1. SnGe₃Si₂N₈ (No. 6), V_Ge⁰ (site 1 of 3), supercell size: 28 atoms: DFT (PBE) mean outward NN displacement Δr around the defect -0.011 Å, largest displacement of a host atom 0.337 Å
2. MgPbZr₂S₆ (No. 6), V_Zr⁰, supercell size: 30 atoms: DFT (PBEsol) mean outward NN displacement Δr around the defect -0.019 Å, largest displacement of a host atom 1.827 Å
3. ordered Sn₀.₂₅Si₀.₇₅ (No. 115), V_Si⁰ (next to 4 Si), supercell size: 32 atoms: DFT (PBE) mean outward NN displacement Δr around the defect -0.364 Å, largest displacement of a host atom 0.428 Å
4. InCu₃O₂ (No. 166), V_In⁰, supercell size: 24 atoms: DFT (PBE) mean outward NN displacement Δr around the defect 0.038 Å, largest displacement of a host atom 0.038 Å